Computed values

## S4 Ta1 W1, sheet
PBE results
work function: 5.8 eV

## As1 Cl1 In1 Sc1 [R3m]
rev-vdW-DF2 results
ΔEf: -0.9 eV atom⁻¹